DFT results

Formula & Symmetry & Case & Method & Remark & Hole effective mass m$_{h}$* harmonically averaged over directions [mₑ] \\
\hline
Fr2LuInI6 & Fm-3m & - & r²SCAN+D3(BJ)-ATM & - & 0.494 \\
SrCdO2 & R-3m & - & rMGGAC & doubtful & 1.070 \\
HgLiKSe$_{2}$ & I$\bar{4}$m2 & - & DFT (r2SCAN) & - & 0.324 \\
BaSrCl4 & P4/nmm & 2 + 2 superlattice & DFT (PBEsol) & doubtful & 1.096 \\
Bi$_{4}$SnS$_{7}$ & P$\bar{3}$m1 & - & vdW-DF2 & doubtful & 0.786 \\
Cd$_{2}$Mg$_{2}$CsAs$_{3}$ & Pmmm & - & DFT (r2SCAN) & - & 0.339 \\
Cd$_{2}$Mg$_{2}$STe$_{3}$ & Pmm2 & - & r²SCAN-L & - & 0.626 \\
Ga2Al2BN5 & R3m & - & r²SCAN-L & - & 0.662 \\